First-principles data

Calculations on ordered Zr0.5Ti0.5Ge in Pmmn, #59 with PBEsol yield an atomic volume of 17.2 Å3/atom.
With PBE+D3(BJ), we obtain for ScSbSe3 in R3m, #160 a mass density of 5.428 g cm⁻³, a ⟨d_NN⟩ of 2.714 Å, a lattice constant a of 3.910 Å, a c-axis length of 27.98 Å and an average Sc-site bond length (6 nearest neighbors) of 2.720 Å.
With LDA, we obtain for Al2NP in P3m1, #156 a lowest optical phonon frequency at Γ (imaginary shown as negative) of 143.7 cm^-1.
Calculations on a 2D form of zirconium tin sulfide ZrSnS4 (+2% in-plane uniaxial strain perpendicular to the shortest lattice vector) with PBE yield an E(ε) − E(0) of 2.480 meV atom⁻¹ and a uniaxial stress as force per unit width (positive for tension) of 1.031 N/m.
With RPBE, we obtain for the lithium iridium osmium oxide Li2IrOsO6 in R-3, #148 ((0001)-plane biaxial strain: -3%) a DOS within ~0.2 eV of E_F of 0.445 states/eV per atom.
With PBEsol, we obtain for ordered CdSe0.25Te0.75 in R3m, #160 ((10-10)-plane biaxial strain: +2%) a lattice constant a of 4.478 Å, a c-axis length of 45.13 Å, a mass density of 5.681 g cm⁻³, a ⟨d_NN⟩ of 2.756 Å, a shortest Cd–neighbor distance in the first coordination shell of 2.661 Å and a longest Cd–X distance (X = first-shell neighbor) of 2.843 Å.
Calculations on the vanadium niobium oxide VNbO4 in I-4m2, #119 ((001)-plane biaxial strain: -1%) with PBEsol yield a DOS within ~0.2 eV of E_F of 0.496 states/eV per atom, a near-E_F spin polarization of 88.07 %, a maximum site-projected spin moment of 1.650 μ_B, an E(ε) − E(0) of 1.585 meV atom⁻¹ and an avg. in-plane stress (+ = tension) of -2.636 GPa.
Calculations on the barium zirconium lead oxide Ba2ZrPbO6 in P4/mmm, #123 with SevenNet-l3i5 (machine-learned potential) yield an atomic volume of 15.9 Å3/atom.
With PET-MAD-S 1.6 (machine-learned potential), we obtain for MgCu5S3Se3 in P3m1, #156 a bulk modulus of 76 GPa.
Calculations on Na3LiZn2S4 in Imm2 (+1.6% uniaxial strain along [100]) with MACE-MPA-0 (machine-learned potential) yield an atomic volume of 21.4 Å3/atom.
Calculations on MnNbP2 in P-3m1 (at 4.5 GPa) with MACE-MPA-0 (machine-learned potential) yield an atomic volume of 13.9 Å3/atom.
With PBE, we obtain for KNaGeAs2 in Ima2, #46 (-1.5% biaxial strain parallel to (001), zero out-of-plane strain) a calculated minimum vertical band gap of 0.707 eV.